Simulation summary

S-adsorbed Rh(111) (θ = 5.4 S/nm², initially adsorbate-free surface), reaction 1/2 S2(g) → S(surface), surface unit cell of 0.75 nm² | RPBE//r2SCAN+rVV10 (remark: r2SCAN+rVV10 missed its lab check; r2SCAN+rVV10's magnetism here may be an artefact) | mean reaction energy between zero coverage and this coverage: -2.46 eV | mean reaction energy between 4.0 nm⁻² and this coverage: -2.28 eV
additional nickel atom in the amorphous Hf$_2$Si$_2$O$_5$N$_2$ matrix, for q = 0, averaged over cells with only the lowest-energy site of each counted | DD-PBE0 on r2SCAN geometries (remark: not checked against measurements; a learned potential made the glass) | solution energy with a gas-phase Ni atom as reference: -2.15 eV
bilayer of GaSe-type GaInSe2 (Se-Ga-In-Se from the bottom) on SnSe2 midway between AbC AccA and AbC BaaB stacking, registry given bottom first, anions in caps, strained to a shared lattice constant a | HSE06-D3(BJ) on r2SCAN+rVV10 geometries (remark: not checked against measurements) | electrostatic potential jump from the vacuum below to the vacuum above: -246.0 mV
theta-Al$_2$O$_3$ (010) slab model (space group C2/m, 12 cation layers, no substrate), indexing cell: 11.8 × 2.9 × 5.6 Å, adsorbates: none | r2SCAN+rVV10 (remark: not checked against measurements) | ECoN in cation layer 1 from the surface (mean of both sides): 4.2 | ECoN in cation layer 2 from the surface (mean of both sides): 4.5 | ECoN in cation layer 3 from the surface (mean of both sides): 4.8 | ECoN in cation layer 4 from the surface (mean of both sides): 4.9 | ECoN in cation layer 5 from the surface (mean of both sides): 4.9 | ECoN in cation layer 6 from the surface (mean of both sides): 4.9
Ga-Zn-O in the amorphous phase (Ga:Zn at. ratio 5:1), Ga atom (with a share of the trapped electrons; neighbours O at 1.89, 1.91 and 1.96 Å; nearest metal Ga at 2.50 Å; 1.57 Å from the defect) at an O vacancy (charge 0; the missing O was bonded to 3 Ga; nearest metals Ga at 1.6 Å, Ga at 1.6 Å, Ga at 2.9 Å, Zn at 3.7 Å and Ga at 3.7 Å) | HSE06 on r2SCAN geometries (remark: such values missed their lab check; a learned potential made the glass) | NQCC C_Q for Ga-71: -30.3 MHz | asymmetry parameter of the nuclear quadrupole interaction: 0.34
In-Ga-O in the amorphous phase (In:Ga at. ratio 2:1), In atom (neighbours O at 2.09, 2.17, 2.18, 2.22 and 2.23 Å; H at 1.94 Å; nearest metal Ga at 3.09 Å; 1.94 Å from the defect) at an O vacancy holding two H (charge +2; as one H on metal and a hydroxyl; the missing O was bonded to 4 In; nearest metals In at 2.1 Å, In at 2.2 Å, In at 2.5 Å, In at 2.6 Å and Ga at 3.6 Å) | HSE06 on r2SCAN geometries (remark: such values missed their lab check, which had only other elements; a learned potential made the glass) | indium-115 quadrupolar coupling C_Q: 83 MHz | asymmetry parameter of the nuclear quadrupole interaction: 0.71
OH-terminated α-cristobalite SiO$_2$(101) with 4.9 OH nm⁻² as single silanols, reaction O-Zr(NEtMe)3* + H → O-Zr(NEtMe)2(NMeCHMe)* + H2 (hydrogen abstraction by a radical; following O-H* + Zr(NEtMe)4 → O-Zr(NEtMe)3* + HNEtMe; the grafted Zr is bonded to one O and one OH of the surface), 1.63 nm² surface cell | rev-vdW-DF2//r2SCAN+rVV10 (remark: not checked against measurements; the saddle may be that of another motion) | activation energy from the adsorbed state: 0.05 eV | energy of the transition state with respect to the infinitely separated reactants: -0.13 eV | reverse activation energy relative to the adsorbed products: 0.86 eV | overall E$_a$ (max. rise from any state to a later state, incl. desorption): 0.05 eV
tetragonal SnO$_2$ in P4$_2$/mnm, rutile-type, (010)[001] shear, all other stress components relaxed | DFT-PBEsol | shear force per unit deformed area at 42% shear strain: 20.9 GPa | shear force per unit deformed area at 45.5% shear strain: 20.9 GPa | shear force per unit deformed area at 49% shear strain: 20.2 GPa
hydroxylated wurtzite ZnO(0001) with a bridging OH density of 5.6 × 10¹⁴ cm⁻², Zn atom (bonded to 2 C, and to O and 2 Zn of the surface) of intact adsorbed ZnEt2, surface coverage 0.92 nm⁻² | r2SCAN+rVV10 (remark: the slab has an unscreened polarization field; at best metastable, as a reacted form is lower; a bond of the surface opens) | minimum Zn–C bond length: 2.02 angstrom | longest Zn–C bond length: 2.09 angstrom | Zn–O(surf) bond length: 1.91 angstrom | shortest bond length Zn-Zn (to the surface): 2.60 Å | longest bond length Zn-Zn (to the surface): 2.63 Å | height relative to the topmost heavy atom of the surface before adsorption: 0.6 angstrom
GaN, Mn$_{Ga}$-Be$_{i}$ pair, charge +2, spin 2, about Cs symmetry, nucleus: Mn with 4 N at 1.93 to 2.21 Å, part of the defect and with the most spin | r2SCAN on HSE06 geometries (remark: not checked against measurements) | nuclear quadrupole coupling constant of ⁵⁵Mn: 71.6 MHz
reactant-side complex (gas-phase ligand exchange, WO(CH$_3$)$_2$F$_2$ + Al(CH$_3$)$_3$ → WO(CH$_3$)$_3$F + Al(CH$_3$)$_2$F), total electron spin 0 | PW6B95-D3(BJ)//ωB97X-D3(BJ) (remark: not checked against measurements) | H − H(separated reactants) at 298 K: -57.9 kJ mol⁻¹
In-Ga-O in the amorphous phase (In:Ga at. ratio 1:5), H atom (neighbours Ga at 1.66 Å (which has 4 O), Ga at 2.07 Å (5 O); nearest O at 2.46 and 2.68 Å) at an O vacancy holding two H (charge 0; as two H on metals; the missing O was bonded to 3 Ga; nearest metals Ga at 2.0 Å, Ga at 2.1 Å, Ga at 2.5 Å, Ga at 3.4 Å and In at 3.5 Å) | HSE06 on r2SCAN geometries (remark: such values missed their lab check, which had only other elements; a learned potential made the glass) | ²H quadrupole coupling C_Q (eQV_zz/h): 0.050 MHz | asymmetry parameter of the nuclear quadrupole interaction: 0.50
Si$_3$N$_4$/GaN stack with interfaces on the polar GaN faces, N atom (bonded to 2 Si at 1.73 to 1.77 Å and 1 Ga at 1.92 Å; 2.5 Å from the defect's centre; 1.2 Å into the amorphous Si3N4 from the interface at the Ga face (0001) of GaN) at an N vacancy (charge -1; 3.4 Å into the amorphous Si3N4 from the interface at the Ga face (0001) of GaN) in a stack | PBEsol ΔSCF on HSE06 geometries (remark: atoms' shifts narrowly missed their lab check; one small model of the interface; includes this model's interface dipole) | ΔE$_B$(N 1s) with respect to the mean E$_B$ inside the GaN without the defect: -0.86 eV | N 1s binding energy shift due to initial-state effects, relative to the line averaged over the GaN interior before the defect is introduced: -1.27 eV | screening contribution to the N 1s core-level shift, referenced to the average inside the GaN without the defect: 0.41 eV
In-Zn-O in the amorphous phase (In:Zn at. ratio 1:2), Zn atom (bonded to 4 O; 3.87 Å from the defect) at an O vacancy holding one H (charge +1; as H on metal; the missing O was bonded to 1 In and 3 Zn; nearest metals Zn at 1.9 Å, Zn at 1.9 Å, In at 2.4 Å, Zn at 2.8 Å and In at 3.0 Å) | DFT-r2SCAN (remark: such values missed their lab check; a learned potential made the glass; includes a lasting rearrangement of the glass) | ⁶⁷Zn NMR quadrupolar coupling parameter C_Q: -20.4 MHz | asymmetry parameter of the nuclear quadrupole interaction: 0.83
C in Fd-3m, Sn on C's site next to a vacancy of C, charge -1, spin 1/2, about C2h symmetry, nucleus: C with 4 C at 1.51 to 1.55 Å, 1.51 Å from the atom with the most spin, mean of 4 alike | r2SCAN on HSE06 geometries | Voronoi spin population of the atom: -0.002 electrons
O vacancy near the amorphous ZrO$_2$/amorphous Al$_2$O$_3$ interface, 3.2 Å deep in the a-ZrO$_2$ layer measured from interface 1, bonded to 3 Zr | DFT-HSE06 (remark: one site in one model; a metastable level; the glass itself may hold the carrier; a lower structure may be missing; this method missed its lab check) | (+2/+1) charge transition level above the VBM of amorphous ZrO$_2$: 4.45 eV | E$_c$ − E(+2/+1), amorphous ZrO$_2$: 0.62 eV | (+2/+1) charge transition level above the VBM of amorphous Al$_2$O$_3$: 4.48 eV | E$_c$ − E(+2/+1), amorphous Al$_2$O$_3$: 0.96 eV
amorphous Ga-Zn oxide (Ga:Zn = 1:1), O atom (of a hydroxyl; neighbours Ga at 1.88 Å (which has 4 O), Zn at 2.00 Å (5 O); H at 0.966 Å; 0.97 Å from the defect) at interstitial H (charge +1; as a hydroxyl; nearest metals Ga at 2.4 Å, Zn at 2.4 Å, Ga at 3.0 Å, Zn at 3.1 Å and Zn at 3.5 Å), 1 eV broadening, energy scale calibrated to ZnO's measured peak | r2SCAN with a full core hole (remark: such values missed their lab check; a learned potential made the glass) | oxygen K-edge XAS onset (0.25 Mb cross-section threshold): 533.45 eV | O K-edge absorption centroid position in the 528–548 eV window: 539.31 eV | O K-edge XAS peak position (1st of 2 peaks): 536.0 eV | O K-edge XAS peak position (peak 2 of 2): 542.4 eV
an O vacancy near the interface of GeO2 on Ge(001), 1.9 Å into the amorphous GeO2 from interface 1, total charge 0, reaction: Ge-Ge + HF → Ge-F + H-Ge | HISS (remark: one path at one site in one model; not checked against measurements) | formation energy of the initial state from the neutral site and gas-phase HF: -0.17 eV | transition-state energy relative to the isolated neutral site and gas-phase HF: 1.87 eV
gaseous FeCl, name: iron monochloride | binary-encounter-Bethe (BEB) theory on G0W0 levels//ωB97X-D3(BJ) (remark: not checked against measurements; a ground state's spin is unsure) | ⟨σ$_{ion}$ v⟩ for Maxwellian electrons at kT_e = 2 eV: 4.2e-16 m³/s | ⟨σ$_{ion}$ v⟩ for Maxwellian electrons at kT_e = 3 eV: 2.7e-15 m³/s | ⟨σ$_{ion}$ v⟩ for Maxwellian electrons at kT_e = 5 eV: 1.4e-14 m³/s | ⟨σ$_{ion}$ v⟩ for Maxwellian electrons at kT_e = 10 eV: 6.2e-14 m³/s
α-quartz GeO2 in P3121, P on Ge's site, charge +1, C2 symmetry, local vibrational mode: the 2nd highest of 9, mainly a stretch of O-P | HSE06 at r2SCAN's lattice (remark: its lab check passed, but had no case like this) | harmonic vibrational frequency: 1104 cm^-1
Si(100)-(2×1):H with one H per dimer atom, etch step (*Si)2(*SiH)SiH + H2O2(g) → (*Si)(*SiH)SiH(OH) + *Si(OH) (H2O2 breaking the Si-Si back bond; biaxially strained by -2%), 1.14 nm² supercell | r2SCAN+rVV10 | Si-O bond length of the shorter new bond in the product structure: 1.68 angstrom | length of the longer of the two newly formed Si-O bonds in the product: 1.71 angstrom
V_Si near the interface of SiO$_2$ on polar 4H-SiC surfaces (interface model 4), SiC side of interface 2 between C-face 4H-SiC(000$\bar{1}$) and SiO$_2$, depth 1.3 Å, site with bonds to 4 C | DFT-HSE06 (remark: one site in one model) | net magnetic moment (spin only) in charge state -4: 0.00 μ_B | d$_{min}$(C–C) across the vacancy, q = -4: 3.35 angstrom
ZnO (P63mc) with Nb on 1.39% of the Zn sites (5.9×10²⁰ cm⁻³), periodic array of neutral dopants, at the undoped r2SCAN lattice, site symmetry m, no spin-orbit coupling | DFT-r2SCAN (remark: the same calculation in HSE06 missed its lab check; another form is close in energy, and other methods may prefer it) | Fermi level with the valence band maximum set to zero: 2.415 eV | upward shift of the absorption onset energy: 1.319 eV | electron optical effective mass: 0.477 mₑ | ħω_p: 1.84 eV
Se-substituted polar orthorhombic ZrO$_2$ (Pca2_1) with Se on 3.12% of the anion sites, homogeneous switching, Pca2_1 → Pbcm → Pca2_1 with O crossing the cation planes, stress-free Zr$_{32}$O$_{62}$Se$_2$ cell | DFT-PBEsol (remark: not checked against measurements) | activation barrier for ferroelectric switching: 81.9 meV per formula unit | energy offset of the reversed-polarization state from the starting state, without dopant migration: 0.2 meV per formula unit | ferroelectric polarization P$_s$ along c, half of the total reversal 2P_s: 56.1 μC/cm²
non-crystalline In–Ga–Zn oxide with [In]:[Ga]:[Zn] = 4:1:1, non-defective | r2SCAN with semicore states (remark: such values missed their lab check; a learned potential made the glass) | mean size of the quadrupole coupling C_Q of ⁶⁷Zn, highest of 7 quenched samples: 31.6 MHz | sample-to-sample 1σ of the mean ⁶⁷Zn quadrupolar coupling strength C_Q, 7 quenched samples: 4.2 MHz | gallium-71 mean absolute C_Q (average of 7 quenched samples): 17.2 MHz | gallium-71 mean absolute C_Q (min of 7 quenched samples): 14.9 MHz | gallium-71 mean absolute C_Q (max of 7 quenched samples): 19.3 MHz | 1σ inter-sample scatter of the mean ⁷¹Ga NQCC magnitude, C_Q, over 7 quenched models: 1.7 MHz
short-circuited TiN(111)/Hf$_{0.5}$Zr$_{0.5}$O$_2$(001)/TiN(111) capacitor with a polar Pca2_1 film and N-terminated electrodes, t$_{FE}$ = 8 cation layers, ordered cations, B1-TiN strained to the FE lattice, abrupt monodomain model, P vs. cubic fluorite | PBEsol on r2SCAN+rVV10 geometries (remark: the same calculation in r2SCAN+rVV10 missed its lab check; an electrode reconstructed; includes any change in the interface's bonding) | ΔΦ$_B$ for electrons (P away from electrode − P toward electrode): -1.44 eV
cubic BN in F$\bar{4}$3m, B knock-on, [-1 -0.72 0.65] recoil in a 184-atom cell at 0 K, 4-fold N coordination, launched 11° from the vector to a bonded neighbour, initial line of flight passing 0.3 Å from the N atom 1.5 Å ahead | r2SCAN molecular dynamics | greatest distance of the primary recoil atom from its original site for an initial kinetic energy of 11.9 eV: 0.62 angstrom | greatest distance of the primary recoil atom from its original site for an initial kinetic energy of 17.2 eV: 0.71 angstrom | greatest distance of the primary recoil atom from its original site for an initial kinetic energy of 24.8 eV: 0.79 angstrom | greatest distance of the primary recoil atom from its original site for an initial kinetic energy of 29.7 eV: 0.84 angstrom | greatest distance of the primary recoil atom from its original site for an initial kinetic energy of 32.6 eV: 0.90 angstrom | greatest distance of the primary recoil atom from its original site for an initial kinetic energy of 35.7 eV: 0.98 angstrom
clean Si$_{0.5}$Ge$_{0.5}$(100) with the p(2×2) buckled-dimer reconstruction, recoil ejection of Si from the surface, Si pushed directly away from the surface along its normal, 2 Si-Si and 1 Si-Ge bonds holding it, 0.94 Å beneath the uppermost atom, 1.22 nm² cell at 0 K | DFT-r2SCAN (remark: not checked against measurements) | energy cost of removing a neutral silicon atom with all atomic positions fixed: 6.27 eV
vacancy on an O site with S incorporated, near the interface of Al$_2$O$_3$ on In$_{0.5}$Ga$_{0.5}$As(001) with As termination, 1.0 Å inside the amorphous Al$_2$O$_3$ layer from interface 1, the top As-terminated (001) In$_{0.5}$Ga$_{0.5}$As face | HISS (remark: one site in one model; includes a wider rearrangement of the stack; not checked against measurements) | passivation reaction energy (negative if exothermic) exchanging atoms with orthorhombic S8 (Fermi level at mid-gap of In0.5Ga0.5As): -1.42 eV | passivation reaction energy (negative if exothermic) from H2S, releasing H2 (Fermi level at mid-gap of In0.5Ga0.5As): -0.93 eV
InGaZnO$_4$ in a low-density amorphous state at 5.24 g/cm³, O atom (bonded to 1 In, 1 Ga and 1 Zn; 2.80 Å from the defect) at an O vacancy holding one H (charge -1; as H on metal; the missing O was bonded to 1 In, 1 Ga and 1 Zn; nearest metals Ga at 1.5 Å, Zn at 1.7 Å, In at 2.3 Å, Zn at 3.0 Å and Zn at 3.3 Å) | DFT-r2SCAN (remark: not checked against measurements; a learned potential made the glass; it may ionize in a larger cell; metals trap two of the electrons, and in HSE06 such forms are almost never as stable as charge +1; without the cell's charged background, about 0.2 eV higher per unit of positive charge; with the core hole its sign may differ) | ΔE$_B$(O 1s, initial state) with respect to the pristine-film O average: -0.73 eV | initial-state ΔBE(O 1s) vs. the same atom without the defect: -0.03 eV
CoSi$_2$/Zn$_{0.67}$Mg$_{0.33}$O/CoSi$_2$ stack in short circuit ((0001)-oriented wurtzite film, Si-terminated (111) electrodes), 8 cation planes thick, ordered alloy with zigzag chains of the rarer cation, fluorite-type CoSi2 strained to fit the film, single domain, planes counted from the interface that the polarization points away from | r2SCAN+rVV10 (remark: not checked against measurements; an electrode reconstructed; an interface reacted) | average Bader charge of the cations in cation plane 1: 1.29 e | average Bader charge of the cations in cation plane 2: 1.40 e | average Bader charge of the cations in cation plane 3: 1.41 e | average Bader charge of the cations in cation plane 4: 1.41 e | average Bader charge of the cations in cation plane 5: 1.41 e | average Bader charge of the cations in cation plane 6: 1.41 e
monoclinic HfO2 in P21/c, N on O's site next to interstitial Li, charge 0, on the O site with 4 Hf at 2.14 to 2.25 Å, atom: Hf with 6 O at 2.10 to 2.28 Å, 1 N at 2.14 Å and 1 Li at 2.40 Å, 2.1 Å from the defect | HSE06 ΔSCF on r2SCAN geometries (remark: such values missed their lab check, which had only other elements; the frozen core may make Hf's shifts 10 to 20% too large) | Hf 4f core-level shift (CLS) referenced to the ideal bulk crystal: -0.45 eV